Simulation summary

optB88-vdW//rev-vdW-DF2 predicts that the reaction Rh(EtCp)(cod)* → Rh(cyclo[C(CHCH3)CHCHCHCH])(cod)* + H* on Rh(100) (cod: 1,5-cyclooctadiene) (remark: the same calculation in rev-vdW-DF2 missed its lab check; an adsorbed state has a lower form, perhaps behind a barrier) has an activation barrier from the adsorbed reactant of 0.33 eV.